Calculated properties

TaNbC2 in R-3m, +1.5% biaxial strain in the (0001) plane; PBE; strain normal to the (0001) plane -1.055 %
InN5Sc4 in R-3m, no. 166, biaxially strained by -3% in the (0001) plane; PBE; strain normal to the (0001) plane 1.416 %
1H-AlCaSi, biaxially strained by +0.5% in the (0001) plane; PBE; strain normal to the (0001) plane -0.244 %
Mo3Ni2RuSi3 in P3m1, no. 156, biaxially strained by -0.5% in the (0001) plane; PBE; strain normal to the (0001) plane 0.430 %
β-NaS in P63/mmc, +2% biaxial strain in the (0001) plane; r²SCAN; strain normal to the (0001) plane -0.833 %
nevskite (BiSe) in P-3m1, -0.5% biaxial strain in the (0001) plane; r²SCAN+D3(BJ); strain normal to the (0001) plane 0.659 %
N3Nb2Ta in P-6m2, no. 187, biaxially strained by -1.5% in the (0001) plane; r²SCAN; strain normal to the (0001) plane 0.545 %
ZrTi4N5 in R-3m, -0.8% biaxial strain in the (0001) plane; LDA; strain normal to the (0001) plane 0.642 %
MoSeS in P-3m1, +0.8% biaxial strain in the (0001) plane; r²SCAN+D3(BJ); strain normal to the (0001) plane -0.322 %
2H-WSSe in P63mc, +2% biaxial strain in the (0001) plane; PBE+D3(BJ); strain normal to the (0001) plane -0.677 %
sodium indate in R-3m, no. 166, biaxially strained by +2.4% in the (0001) plane; PBE; strain normal to the (0001) plane -1.346 %
Bi2Ge3Te6 in R3m, no. 160, biaxially strained by -1.6% in the (0001) plane; rev-vdW-DF2; strain normal to the (0001) plane 1.871 %
AlC6Ta8Zr in P-6m2, no. 187, biaxially strained by -1.6% in the (0001) plane; PBEsol; strain normal to the (0001) plane 1.079 %
alpha-silicon nitride, biaxially strained by -1.5% in the (0001) plane; PBE; strain normal to the (0001) plane 0.866 %
WMoN2 in P63/mmc, +0.8% biaxial strain in the (0001) plane; PBEsol; strain normal to the (0001) plane -0.478 %
lanthanum zinc titanate in R-3, no. 148, biaxially strained by -2% in the (0001) plane; PBEsol; strain normal to the (0001) plane 1.751 %